With DFT (PBEsol), we obtain for orthorhombic PtSi(100) (Pnma, #62) (8.4 Å film) a mean distance to the nearest neighbour of 2.383 Å, a distance between the film's outermost nuclei of 7.315 Å and a shortest distance between two atoms of 2.345 Å.